First-principles data

Be2Ta3 (P4/mbm) (on the lattice of Ta3B2) was studied in LDA, where its DOS within ~0.2 eV of E_F equals 0.783 states/eV per atom.
Within LDA, GeSnS3Te (P3m1) (-1.5% biaxial strain in the (0001) plane) is found to have a DOS within ~0.2 eV of E_F of 0.370 states/eV per atom and a mean biaxial stress (tension positive) of -1.341 GPa.
AgLaSi (I4_1md) (on the lattice of LaZnSi) was studied in optB88-vdW, where its DOS within ~0.2 eV of E_F equals 0.784 states/eV per atom.
Sn2ZrSe6 (R-3) was studied in optB88-vdW, where its DOS within ~0.2 eV of E_F equals 0.160 states/eV per atom.
Mo4TaNb (Cmmm) (+1.5% shear strain between [100] and [001]) was studied in r2SCAN, where its DOS within ~0.2 eV of E_F equals 0.410 states/eV per atom, its strain energy E_s equals 1.761 meV atom⁻¹ and its shear stress τ equals 2.324 GPa.
Zr2LaSrO6 (I-42m) was studied in r2SCAN, where its DOS within ~0.2 eV of E_F equals 0.367 states/eV per atom.
Within HSE06, MnRuNiAl (F-43m) is found to have a DOS within ~0.2 eV of E_F of 0.350 states/eV per atom, a spin polarisation in the vicinity of the Fermi level of 26.37 %, a G_VRH of 96.00 GPa, a VRH-averaged elastic modulus E of 241.0 GPa, an elastic tensor component C11 of 258.3 GPa and an elastic tensor component C12 of 116.7 GPa.
Au8ZrHf (P4/m) was studied in HSE06 (remark: doubtful), where its DOS within ~0.2 eV of E_F equals 0.232 states/eV per atom.
Within BEEF-vdW, TiCoGe (P-62m) (+3.6% biaxial strain in the (0001) plane, other dimensions held) (remark: doubtful: the average over energy may be far from the value at the Fermi level itself, and can even change the other way) is found to have a DOS within ~0.2 eV of E_F of 0.847 states/eV per atom.
Within PBEsol, Ga2AgZr (P4/mmm) (+3% biaxial strain in the (001) plane) is found to have a DOS within ~0.2 eV of E_F of 0.369 states/eV per atom, a mean Fermi velocity ⟨v_F⟩ of 6.422 10⁵ m/s and a mean biaxial stress (tension positive) of 4.434 GPa.
Within revTPSS, anti-ThCr2Si2-type BiLa2O2 (-0.8% biaxial strain in the (001) plane) is found to have a DOS within ~0.2 eV of E_F of 0.153 states/eV per atom.
SnCu6Sb (Fm-3m) was studied in LDA, where its DOS within ~0.2 eV of E_F equals 0.276 states/eV per atom.